Calculated properties

DFT (r2SCAN) predicts that a neutral In vacancy (V<sub>In</sub>) in tetragonal Pd<sub>8</sub>In<sub>2</sub>Bi (#123) (periodic cell with 33 atoms) has a density of states within about 0.4 eV of the Fermi level of 0.616 states/eV per atom.
r2SCAN+D3(BJ) gives a nanosheet of trigonal CdI<sub>2</sub> (#164) (layer count 2) a hole mass (harmonic mean over directions) of 0.647 m_e.
DFT (PBEsol) predicts that Fe3O4 (Cmcm) has a lattice constant a of 2.734 Å, a lattice constant b of 9.778 Å and a lattice constant c of 9.774 Å.
GAM gives a nanosheet of monoclinic ordered HfS<sub>1.5</sub>Se<sub>0.5</sub> (#6) (layer count 4) (remark: doubtful) an ionization energy of 5.7 eV.